Calculated properties

Formula; Symmetry; Case; Method; Remark; Substitution energy [eV]
monoclinic double perovskite Sr2InNbO6; -; point defect Ge_Nb, 1/4 substitution; SOGGA; doubtful: it includes the strain energy of another functional's geometry; 5.88
Fe6BGe2; P-62m; Pb substituting for Ge, 1 in 6; r2SCAN meta-GGA; -; 2.40
LuAP (LuAlO3); Imma; point defect Cd_Al, 1/8 substitution; DFT (PBEsol); -; 8.37
calcium tungsten oxide (CaWO4); C2/c; point defect Co_W, 1/4 substitution; DFT (PBEsol); doubtful; 8.31
Mg2Cd4SeTe5; Pmm2; point defect Au_Mg (site 2 of 2), 1/4 substitution; PET-OMat-S (machine-learned potential); -; 2.12
Sr2MgAl7; P-4m2; point defect Si_Al (site 3 of 5), 1/28 substitution; PET-OMAD-S (machine-learned potential); -; 0.11
Sr5BiAs2; Fmmm; Ni substituting for As, 1 in 8; PET-OMat-S (machine-learned potential); -; 3.33
Sc3GaO6; R-3; point defect Pb_Sc, 1/12 substitution; DFT (PBEsol); -; 7.79